DFT results

Task: estimate the HSE06 result for CuCo2NbTi (P4_2/mnm) (remark: doubtful: it includes the strain energy of another functional's geometry).
Answer: energy relative to the Pmc21 order 1.951 meV/atom